Computed values

AlHCl2* dissociation to AlHCl* + Cl* at the (111) surface of rhodium | rev-vdW-DF2 (remark: this method puts whole depositions too far uphill; a bond is so stretched that an adsorbate may be little more than its pieces) | Δ_rE for separately adsorbed species -0.18 eV
CHCHC(O)CHCHC* dissociation to CCHCHC(O)CHC* + H* at the (110) surface of molybdenum | r²SCAN+rVV10//rev-vdW-DF2 (remark: not checked against measurements) | Δ_rE for separately adsorbed species -0.28 eV